When a surface Ru atom (bonded to 9 Ru, and to N of the adsorbate; 0.1 Å above the adsorbate-free surface's top heavy atom) beside intact adsorbed Zr(NEtMe)4 on bare Ru(0001) (coverage 0.63 per nm²) is calculated with RPBE ΔSCF on r²SCAN+rVV10 geometries (remark: its lab check passed, but had no case like this), the core-level Ru 3d5/2 binding energy (from the Fermi level, calibrated to one measured line) is 279.77 eV and the core-level Ru 3d5/2 binding-energy shift (relative to the substrate's own line) is -0.23 eV.